Simulation summary

Q: What does r²SCAN+rVV10 give for the reaction As-As + H2O → As-OH + H-As of one molecule with one As-As bond in non-crystalline As$_{2}$Se$_{3}$ (at one 2.57 Å bond picked for a low transition state and for a low product, with the attacked As bonded to 2 Se and 1 As, and the leaving As to 2 Se and 1 As at angles of 97° and 98° to the bond) (remark: a learned potential made the glass)?
A: The ΔZPE of the pre-reaction complex (vs. free molecule + bare glass) is 0.06 eV and the reaction-energy zero-point correction ΔZPE (free gas and pristine glass as reference) is 0.00 eV.

Task: estimate the rev-vdW-DF2 result for CH$_{3}$C(N)NC(CH$_{2}$)CHO_ads on copper (111).
Answer: shortest interfacial C–Cu bond, adsorbate C to surface Cu 2.08 Å, shortest interfacial O–Cu bond, adsorbate O to surface Cu 2.12 Å, shortest interfacial N–Cu bond, adsorbate N to surface Cu 1.93 Å, largest C-C bond length inside the adsorbate 1.50 Å, d_C–O of the adsorbed species 1.33 Å and maximum C-N bond length within the adsorbate 1.36 Å

Task: estimate the DD-PBE0 on r²SCAN geometries result for an interstitial La atom in a-SiC:H with 42% H (E$_{F}$ at midgap) (remark: not checked against measurements; the glass is a bond-switching model).
Answer: thermodynamically stable charge state 1 e

Q: What does r²SCAN+rVV10 give for diethylzinc adsorbed on bare TiN(100) (1.16 nm² cell)?
A: The shortest adsorbate–surface Zn–N distance (Zn of the adsorbate, N of the surface) is 2.07 Å, the maximum relative elongation of the molecule's Zn–C bonds on adsorption is 4 % and the net Bader charge on the adsorbed molecule is -0.17 e.

Task: estimate the PBEsol ΔSCF on r²SCAN+rVV10 geometries result for a Pt atom (bonded to 8 C) of intact adsorbed Pt(MeCp)Me3 on pristine α-Al$_{2}$O$_{3}$(0001) (adsorbate coverage of 0.73 per nm²) (remark: not checked against measurements; less sure for a transition metal in a compound).
Answer: core-level Pt 4f7/2 binding-energy shift (relative to Pt bonded to 8 C in gaseous Pt(MeCp)Me3) 0.11 eV

Task: estimate the rev-vdW-DF2 on r²SCAN+rVV10 geometries result for the reaction Si-O + HBr → Si-Br + H-O of one molecule with one Si-O bond in phosphosilicate glass (P/Si molar ratio 0.125, simulated as Si$_{32}$P$_{4}$O$_{74}$) (average of 3 typical bonds) (remark: the same calculation in r2SCAN+rVV10 missed its lab check on reaction energies; the glass is a bond-switching model; at some sites the attacked bond doesn't fully break).
Answer: energy change on reaction, starting from the free gas and the gas-free glass (negative when favoured) 1.04 eV

Q: What does DFT (LDA) give for Pca2₁ HfO$_{2}$ with Lu on 3.12% and Nb on 3.12% of the cation sites (no applied stress, random alloy modelled by one Hf$_{30}$LuNbO$_{64}$ SQS, single-domain, axis convention: 1 the longest axis, 3 parallel to P on the fluorite-referenced branch) (remark: not checked against measurements)?
A: The elastic stiffness constant C$_{11}$ is 425 GPa, the elastic stiffness constant C$_{22}$ is 414 GPa, the elastic stiffness constant C$_{33}$ is 398 GPa, the elastic stiffness constant C$_{23}$ is 139 GPa, the elastic stiffness constant C$_{13}$ is 134 GPa and the elastic stiffness constant C$_{12}$ is 171 GPa.

Q: What does DFT (r2SCAN) give for an interstitial Al atom in tetragonal iridium dioxide (IrO$_{2}$) (P4$_{2}$/mnm) (remark: not checked against measurements)?
A: The Al defect formation energy (reference: elemental bulk Al) is -1.38 eV.

Task: estimate the DFT-PBEsol result for a single Cu adatom on W(100) (remark: the same calculation in r2SCAN+rVV10 missed its lab check on metal adatoms).
Answer: adatom binding energy relative to the free atom (negative = bound) -4.313 eV

Q: What does ωB97M-V//ωB97X-D3(BJ) give for dissociative electron attachment to gas-phase COBr yielding O⁻ and CBr (remark: not checked against measurements)?
A: The thermodynamic threshold energy at 0 K is 6.19 eV.

Q: What does DFT (r2SCAN) give for C14 MgZn$_{2}$?
A: The unit-cell parameter a is 5.134 Å and the cell parameter along the c axis is 8.415 Å.
As measured, it has a = 5.2, c = 8.5 Å (hexagonal, rod precipitate in Mg alloy).

Q: What does TASK on r²SCAN geometries give for ZnO:In (P6₃mc) with [In] = 5.9×10²⁰ cm⁻³ (1.39% of Zn sites) (neutral dopants on a regular lattice, r2SCAN cell of the dopant-free crystal, SOC off) (remark: the same calculation in HSE06 missed its lab check)?
A: The Fermi energy E$_{F}$ above the valence-band maximum (VBM) is 2.732 eV, the absorption-edge blueshift is 0.759 eV, the optical effective mass of electrons m*$_{opt}$ is 0.403 m_e and the unscreened Drude plasma energy is 1.42 eV.

Task: estimate the harmonic transition-state theory on optB88-vdW//rev-vdW-DF2 result for H loss from CH$_{3}$OH* to give CH$_{2}$OH* and H* on the N-terminated (10$\bar{1}$1) facet of epsilon-TaN (remark: the same calculation in rev-vdW-DF2 missed its lab check on barriers).
Answer: base-10 logarithm of the forward reaction rate constant in s⁻¹ at 200 °C 3.9, base-10 logarithm of the forward reaction rate constant in s⁻¹ at 300 °C 5.3, base-10 logarithm of the forward reaction rate constant in s⁻¹ at 400 °C 6.3, log10 of the reverse rate constant in s⁻¹ at 300 °C, per site at unit coverages 0.1 and log10 γ at 300 °C, γ = reaction probability per gas-surface collision 0.0

Q: What does DFT (r2SCAN) give for F-43m SiGe containing 3.7×10²⁰ cm⁻³ of Sb_Si defects (1.56% of Si sites) (ordered alloy supercell, periodic charge-neutral doping, pristine r2SCAN lattice constants, SOC not included) (remark: not checked against measurements)?
A: The Ω$_{cell}$ × rms electron–dopant matrix element M$_{kk}$′ for k and k′ 0.57 Å⁻¹ apart at 0.04 eV from the band edge is 4 eV Å³.

Task: estimate the PBE0-D3(BJ)/SMD//B3LYP-D4 result for the cleavage of the Si–O bond by H$_{2}$O$_{2}$ (O–O bond retained) in water for the Si(OH)$_{2}$F-OSiH$_{3}$ cluster model of SiO$_{2}$ (extra explicit waters: 3, etchant: 1 M, mechanism: associative) (remark: this method missed its lab check).
Answer: effective activation Gibbs energy at 25 °C (maximum rise above the lowest preceding minimum, reactants included) 78.8 kJ/mol and common logarithm of the transition-state theory (TST) rate per bond per second in 1 molar etchant at 25 °C -1.0

Q: What does HISS give for Al$_{2}$O$_{3}$ on (001)-oriented germanium (interface 2, the lower (001) face of Ge against Al2O3) (remark: one small model of the interface; the same calculation in HSE06 missed its lab check)?
A: The valence band discontinuity, E$_{v}$(Ge) − E$_{v}$(amorphous Al$_{2}$O$_{3}$) is 2.70 eV and the ΔE$_{C}$ = E$_{C}$(a-Al$_{2}$O$_{3}$) − E$_{C}$(Ge) is 2.88 eV.

Q: What does HSE06 ΔSCF on r²SCAN+rVV10 geometries give for a surface Ti atom (bonded to 5 O, and to O of the adsorbate; 1.6 Å below the adsorbate-free surface's top heavy atom) beside intact adsorbed iPrOH on hydroxylated (001) face of anatase-phase TiO$_{2}$ bearing 4.7 terminal OH groups per square nanometer (adsorbate coverage of 0.78 per nm²) (remark: the real surface's full reconstruction is left out; its calibration, in a metal, may not carry over; less sure for a transition metal in a compound)?
A: The Ti 2p3/2 core-level binding energy (CLBE, from the surface's pre-adsorption vacuum level, aligned to one measured peak) is 463.81 eV.

Task: estimate the DFT (r2SCAN) result for Cl_Ni substitutional defect at the coincidence-site interface of NiAl(110) and cubic (3C) SiC(111) with Si termination (A = 1.16 nm² per solute, coincidence lattice of 10:14 surface meshes, azimuthal rotation 10.9°, SiC strained by 1.4% and -0.6%) (remark: not checked against measurements; an idealized interface, with no sites tried inside the SiC; includes a transfer of charge that parted faces wouldn't have).
Answer: surface segregation energy from a substitutional site in bulk NiAl to the SiC fracture surface (negative if favorable) -5.97 eV

Task: estimate the HSE06 on r²SCAN+rVV10 geometries result for ZrO$_{2}$ (polar orthorhombic Pca2₁) doped with Gd on 6.25% of the cation sublattice and charge-balanced by vacancies on 1.56% of O sites (polar-phase (001) in-plane lattice, ε$_{∥}$ = +1%, this phase in its lowest-energy epitaxial orientation, single quasirandom Zr$_{30}$Gd$_{2}$O$_{63}$ supercell) (remark: not checked against measurements; 4f levels left out).
Answer: offset of the highest occupied level from that of the polar Pca2_1 film, aligned at the anions -0.01 eV and CBM relative to the polar Pca21 film's CBM, anion-aligned 0.01 eV

Task: estimate the r²SCAN+rVV10 result for the etch step (*O)3SiBr + HF(g) + H2O(g) → (*O)2SiBrF + *OH + H2O(g) (HF breaking the Si-O back bond, with H2O as the proton's relay) on low-cristobalite SiO$_{2}$(101) carrying 4.9 single silanol (≡Si–OH) sites per nm² (1.63 nm² supercell).
Answer: change in outward dipole moment per cell after the reaction step and removal of any gaseous product, relative to the surface before the step 0.21 e Å

Q: What does rev-vdW-DF2 give for IrI3* on Al/Ir-terminated IrAl(110) (remark: some starts fell apart, so it may be short-lived)?
A: The ZPE change on adsorption is 0.02 eV, the Bader net charge Q$_{ads}$ is -1.20 e, the adsorption-induced work function change at a coverage of one adsorbate per 1.02 nm² is -0.46 eV and the upper end of the adsorbate's harmonic vibrational spectrum is 157 cm^-1.

Q: What does r²SCAN+rVV10 give for Pca21-phase ZrO$_{2}$ doped with 6.25% La and 3.12% Si (cation-site basis) and containing 1.56% compensating O vacancies (O-site basis) (zero stress, one Zr$_{29}$La$_{2}$SiO$_{63}$ special quasirandom structure (SQS))?
A: The mean Born charge of lanthanum is 4.33 e, the mean Born charge of zirconium is 5.35 e, the mean Born charge of silicon is 3.85 e and the mean Born charge of oxygen is -2.66 e.

Task: estimate the HSE06 on r²SCAN geometries result for an In atom (bonded to 4 O; to 5 O without the defect; 2.13 Å from the defect) at an O vacancy (charge +2; the missing O was bonded to 2 In and 1 Ga; nearest metals In at 2.1 Å, In at 2.2 Å, Ga at 2.2 Å, In at 3.2 Å and In at 3.9 Å) in a-InGaZnO (In:Ga:Zn = 4:1:1) (remark: such values missed their lab check, which had only other elements; a learned potential made the glass).
Answer: indium-115 quadrupolar coupling C_Q 312 MHz

Task: estimate the PBEsol on rescaled r²SCAN geometries result for F trapped at a vacancy of Si in TiSi2 (Cmcm) (the lowest of the inequivalent Si sites, F next to 3 Ti and 3 Si) (remark: not checked against measurements).
Answer: ZPE-uncorrected E$_{bind}$(F_i–vacancy) with attraction taken as positive 2.50 eV and F–vacancy binding energy (relative to interstitial F, positive for attraction, with r2SCAN ZPE correction) 2.51 eV

Task: estimate the hybrid DFT (HSE06) result for B on the O site in orthorhombic hafnium dioxide (HfO$_{2}$) (Pca2$_{1}$) (at the 4a Wyckoff position with 3 Hf + 1 O neighbours, average distance 2.21 Å) (remark: a charge may not be stable; the host's gap may be too narrow).
Answer: (2+/3+) CTL above the VBM 3.86 eV, (2+/3+) CTL below the CBM 2.21 eV, (1+/2+) CTL above the VBM 3.91 eV, (1+/2+) CTL below the CBM 2.16 eV, (0/1+) CTL above the VBM 4.11 eV and donor ionization energy (0/1+) 1.96 eV

Q: What does B3LYP-D4/C-PCM give for the second transition state in the aqueous cleavage of the Si-O bond of Si(NH2)3-OSiH3 (a cluster model of silicon oxynitride) by HF2⁻ (3 further explicit waters, etchant at 1 mol/L, associative path; at this point: 2 H transfers)?
A: The Si-O bond distance (bond to the leaving group) is 1.762 Å and the magnitude of the imaginary wavenumber is 942 cm^-1.

Task: estimate the LAK on r²SCAN+rVV10 geometries result for WS$_{2}$ (2H polytype, P63/mmc) containing 7.7×10²⁰ Nb atoms per cm³ on 4.17% of its W lattice sites (non-SOC calculation, bulk layered phase, ordered array of charge-neutral dopants, undoped lattice constants from r2SCAN+rVV10) (remark: the same calculation in HSE06 missed its lab check).
Answer: hole optical effective mass 0.789 m_e and unscreened Drude plasma energy 1.16 eV

Q: What does HSE06 (partly with r²SCAN force constants) + T-matrix give for Ni on C's site in C (Fd-3m) (charge +1, 1 unpaired electron) (remark: not checked against measurements; leaves out scattering by the defect's spin or reorientation; rough, as its spin state depends on the k-points; rough, as a distortion around the defect is nearly unstable)?
A: The resonance frequency for phonon scattering is 2.5 THz.

Q: What does hybrid DFT (HSE06) give for interstitial H near the amorphous-SiO$_{2}$-on-amorphous-InGaZnO$_{4}$ interface (model 2) (distance to interface 1 = 0.2 Å, in a-InGaZnO$_{4}$, CN(O) = 1 at q = +1, CN(In) = 1 and CN(Zn) = 1 at q = -1) (remark: one site in one model; one charge is only metastable; the glass itself may hold the carrier; includes a wider rearrangement of the stack; this method missed its lab check)?
A: The +1/-1 trap level above the valence band edge of amorphous InGaZnO$_{4}$ is 3.30 eV, the energy from the +1/-1 transition level up to the amorphous InGaZnO$_{4}$ CBM is -0.67 eV, the +1/-1 trap level above the valence band edge of amorphous SiO$_{2}$ is 4.77 eV and the energy from the +1/-1 transition level up to the amorphous SiO$_{2}$ CBM is 2.70 eV.

Task: estimate the r²SCAN molecular dynamics result for a recoiling O atom in MgO (Fm-3m) (bonded to 6 Mg, 184-atom cell at 0 K, kicked about 3° off [211], 33° from pointing at a bonded neighbour, on a line that passes 1.1 Å from the Mg atom 1.8 Å ahead).
Answer: maximum excursion d$_{max}$ of the primary knock-on atom (PKA) following a recoil of 42.8 eV 2.94 Å, maximum excursion d$_{max}$ of the primary knock-on atom (PKA) following a recoil of 51.4 eV 3.86 Å and maximum excursion d$_{max}$ of the primary knock-on atom (PKA) following a recoil of 61.6 eV 3.77 Å

Task: estimate the DFT-PBEsol result for orthorhombic P1 V1 Zr1 (Pnma) (r²SCAN meta-GGA geometry, axes labelled c, a, b from longest to shortest).
Answer: Sharvin conductance per unit area through the (001) plane 0.386 ×10¹⁵ S/m², Sharvin conductance per unit area through the (100) plane 0.414 ×10¹⁵ S/m², Sharvin conductance per unit area through the (010) plane 0.360 ×10¹⁵ S/m², Sharvin conductance per unit area through the (110) plane 0.368 ×10¹⁵ S/m², Sharvin conductance per unit area through the (101) plane 0.405 ×10¹⁵ S/m² and Sharvin conductance per unit area through the (011) plane 0.355 ×10¹⁵ S/m²

Q: What does HSE06+rVV10 on r²SCAN+rVV10 geometries give for one platinum atom on an unsupported, defect-free monolayer of 1H-MoTe$_{2}$ (remark: not checked against measurements)?
A: The cross-layer diffusion barrier from the global-minimum site is 1.87 eV.